First-principles data

When the dissociative attachment process e + Si(O)H → H⁻ + SiO in the gas phase is calculated with ωB97M-V//ωB97X-D3(BJ) (remark: not checked against measurements), the 0 K thermochemical threshold energy is 0.05 eV.
We ran scalar-relativistic r2SCAN on an isolated pair of neutral Sc and Zr atoms (lowest electronic state found, spin-unrestricted) and found that its total spin squared ⟨S²⟩ at an interatomic distance of 1.2 Å is 3.76, its total spin squared ⟨S²⟩ at an interatomic distance of 1.3 Å is 3.76, its total spin squared ⟨S²⟩ at an interatomic distance of 1.4 Å is 3.77, its total spin squared ⟨S²⟩ at an interatomic distance of 1.5 Å is 0.76, its total spin squared ⟨S²⟩ at an interatomic distance of 1.6 Å is 0.76 and its total spin squared ⟨S²⟩ at an interatomic distance of 1.8 Å is 0.77.